PtGeSb (P21/c), (001) surface, 11.7 Å film by DFT-LDA → near-Fermi-level density of states (DOS, window half-width ≈ 0.2 eV) 0.304 states/eV per atom
Rh₃Sn (P6₃/mmc, no. 194) by MACE-MPA-0 (machine-learned potential) → V/N 15.4 Å³/atom
TaRhNi4 (F-43m), neutral Rh-on-Ni antisite, 24-atom cell by revTPSS → near-Fermi-level density of states (DOS, window half-width ≈ 0.4 eV) 1.081 states/eV per atom
Rb₂KPdF₆ (I4/m, no. 87), Va(Rb)⁰ center, 30-atom cell, from the pure elements by r2SCAN+rVV10 → E_f 4.04 eV
Cs₂HgSnTe₄ (I-42m, no. 121), (100) slab, 4.5 Å film by SG4 → E_vac − E_VBM 4.85 eV
CuGaCl2I2 (P1), neutral Cu vacancy, 36-atom cell, from the pure elements by r2SCAN+rVV10 (remark: doubtful: it includes the strain energy of another functional's geometry) → E_f 0.52 eV
Mg₂Au (Pnma, no. 62), Mgᵢ⁰ center, 24-atom cell by r2SCAN meta-GGA → near-Fermi-level density of states (DOS, window half-width ≈ 0.4 eV) 0.290 states/eV per atom
Pb₅S₂SeTe₂ (Imm2, no. 44), (010) slab, 6.2 Å film by HSEsol → calculated lowest direct bandgap 1.750 eV
Hg₂Zn₃SeTe₄ (Cm, no. 8) by HSE06 hybrid DFT → calculated largest E_g near the Fermi energy 0.542 eV, calculated gap between the highest occupied and lowest unoccupied levels 0.542 eV
Cu₃Nb₂O₈ (P-1, no. 2), Au(Cu) center (site 1 of 2), 1 in 6 by DFT (PBEsol) (remark: not the ground state; doubtful: two programs disagree under PBEsol) → near-Fermi-level density of states (DOS, window half-width ≈ 0.4 eV) 0.239 states/eV per atom, spin polarisation of the electronic states near the Fermi level -59.72 %, net spin magnetization integrated over the cell 3.999 μ_B
Pb₃Sn₂SeTe₄ (Imm2, no. 44), (100) slab, 8.9 Å film by HSE06 hybrid DFT → mean nearest-neighbour distance 2.939 Å, film thickness (nucleus to nucleus) 6.921 Å, shortest interatomic distance 2.728 Å
Sc₂HfCu (P4/mmm, no. 123), (110) slab, 4.4 Å film by r2SCAN meta-GGA → vacuum work function 3.14 eV
CaZrAsPO₈ (Cm, no. 8) by r2SCAN meta-GGA → G_H 36.84 GPa, E_VRH 93.02 GPa, enthalpy of mixing ΔH_mix from the C2/m end members CaZrP₂O₈ and CaZrAs₂O₈ 4.941 meV/atom, Poisson's ratio (Voigt–Reuss–Hill average) 0.263, longitudinal acoustic velocity (polycrystalline average) 5.563 km/s, S-wave velocity of the polycrystalline material 3.157 km/s
BaCa₂MgSnSiO₈ (P3, no. 143) by AM05 (remark: doubtful) → direction-averaged hole mass m_h (harmonic mean) 3.033 m_0
Ni₆GaAl₅ (Cmmm, no. 65), (010) slab, 6.1 Å film by r2SCAN meta-GGA (remark: doubtful) → near-Fermi-level density of states (DOS, window half-width ≈ 0.2 eV) 0.460 states/eV per atom
Mg₂Rh (P-62m, no. 189) by DFT (PBEsol) → B_0 86 GPa